Computed values

Within GGA-PBEsol, a single Co adatom on Rh(111) is found to have a shortest adatom–Rh bond length at the global-minimum site of 2.33 Å, an adatom z coordinate at its ground-state site, with the clean surface's topmost atom at z = 0 of 1.70 Å, a net Bader charge at the lowest-energy adsorption site of 0.31 e, a size of the adatom's Hirshfeld spin moment at its lowest-energy binding site of 2.17 μB and an E_hcp − E_fcc of -0.084 eV.